Computed values

perovskite SrTiO3 with 1 Y for Ti and 1 Nb for Ti in 8 formula units, lowest arrangement found, stress-free, space group P1, pseudocubic axes a ≤ b ≤ c by r2SCAN+rVV10 (remark: this method missed its lab check; the cell is polar, so this may be a frozen ferroelectric's response; omits the quantum motion that keeps real SrTiO3 non-polar) => frequency of the a-polarised soft phonon 159 cm^-1, soft-mode wavenumber along b 201 cm^-1, soft-mode frequency ω_s in the c direction 218 cm^-1, soft-mode fraction of the ionic dielectric constant along a 0.18, Δε_soft/ε_ion along b 0.25, soft-mode dielectric strength normalised to the sum over all polar phonons (E ∥ c) 0.11
rutile TiO2 with 2 Al for Ti and 1 O vacancy in 8 formula units, one quasi-random cell, stress-free, space group Cm, the ideal rutile cell's axes a ≤ b by r2SCAN+rVV10 (remark: this method missed its lab check; undoped rutile TiO2 comes out much too soft) => frequency of the a-polarised soft phonon 118 cm^-1, soft-mode wavenumber along b 118 cm^-1, soft-mode frequency ω_s in the c direction 193 cm^-1, soft-mode fraction of the ionic dielectric constant along a 0.15, Δε_soft/ε_ion along b 0.15, soft-mode dielectric strength normalised to the sum over all polar phonons (E ∥ c) 0.14
perovskite polymorph of BaZrO₃, (001) film at 0% biaxial strain, space group C2/m, pseudocubic axes a ≤ b by DFT (PBEsol) (remark: the same calculation in r2SCAN+rVV10 missed its lab check; its symmetry isn't settled; r2SCAN+rVV10 missed a lab check of how strain shifts anatase's soft mode) => frequency of the a-polarised soft phonon 101 cm^-1, soft-mode wavenumber along b 102 cm^-1, soft-mode frequency ω_s in the c direction 101 cm^-1, soft-mode fraction of the ionic dielectric constant along a 0.51, Δε_soft/ε_ion along b 0.59, soft-mode dielectric strength normalised to the sum over all polar phonons (E ∥ c) 0.11
rutile TiO₂ supercell (8 formula units) with 1 Zr substituting for Ti, (110) film clamped to the lattice of RuO2, space group C2, the ideal rutile cell's axes a ≤ b by DFT-LDA (remark: the same calculation in r2SCAN+rVV10 missed its lab check; functionals give different space groups; for one orientation of the dopants; the cell is polar, so this may be a frozen ferroelectric's response; r2SCAN+rVV10 missed a lab check of how strain shifts anatase's soft mode; undoped rutile TiO2 comes out much too soft) => frequency of the a-polarised soft phonon 45 cm^-1, soft-mode wavenumber along b 45 cm^-1, soft-mode frequency ω_s in the c direction 45 cm^-1, soft-mode fraction of the ionic dielectric constant along a 0.16, Δε_soft/ε_ion along b 0.16, soft-mode dielectric strength normalised to the sum over all polar phonons (E ∥ c) 0.27
anatase TiO2 with 4 Sn for Ti in 8 formula units, one quasi-random cell, stress-free, space group P2221, the ideal anatase cell's axes a ≤ b by r2SCAN+rVV10 (remark: this method missed its lab check) => frequency of the a-polarised soft phonon 44 cm^-1, soft-mode wavenumber along b 44 cm^-1, soft-mode frequency ω_s in the c direction 315 cm^-1, soft-mode fraction of the ionic dielectric constant along a 0.23, Δε_soft/ε_ion along b 0.23, soft-mode dielectric strength normalised to the sum over all polar phonons (E ∥ c) 0.13
rutile-type TiO₂–ZrO₂ superlattice with (101) interfaces, 1 and 1 cation planes in turn, stress-free, space group Pc, the ideal rutile cell's axes by r2SCAN+rVV10 (remark: this method missed its lab check; the cell is polar, so this may be a frozen ferroelectric's response; undoped rutile TiO2 comes out much too soft) => frequency of the a-polarised soft phonon 99 cm^-1, soft-mode wavenumber along b 153 cm^-1, soft-mode frequency ω_s in the c direction 239 cm^-1, soft-mode fraction of the ionic dielectric constant along a 0.16, Δε_soft/ε_ion along b 0.14, soft-mode dielectric strength normalised to the sum over all polar phonons (E ∥ c) 0.49
anatase TiO2 with 2 Sc for Ti and 1 Mo for Ti in 16 formula units, lowest arrangement found, stress-free, space group P-4m2, the ideal anatase cell's axes a ≤ b by r2SCAN+rVV10 (remark: this method missed its lab check; the soft mode is very sensitive to the pseudopotentials) => frequency of the a-polarised soft phonon 45 cm^-1, soft-mode wavenumber along b 45 cm^-1, soft-mode frequency ω_s in the c direction 330 cm^-1, soft-mode fraction of the ionic dielectric constant along a 0.40, Δε_soft/ε_ion along b 0.40, soft-mode dielectric strength normalised to the sum over all polar phonons (E ∥ c) 0.56
MgO:Be (rock salt, 4 Be_Mg in 16 f.u.), one quasi-random cell, (001) film at -2% biaxial strain, space group P1, pseudocubic axes a ≤ b by r2SCAN+rVV10 (remark: this method missed its lab check; r2SCAN+rVV10 missed a lab check of how strain shifts anatase's soft mode) => frequency of the a-polarised soft phonon 410 cm^-1, soft-mode wavenumber along b 410 cm^-1, soft-mode frequency ω_s in the c direction 259 cm^-1, soft-mode fraction of the ionic dielectric constant along a 0.12, Δε_soft/ε_ion along b 0.11, soft-mode dielectric strength normalised to the sum over all polar phonons (E ∥ c) 0.09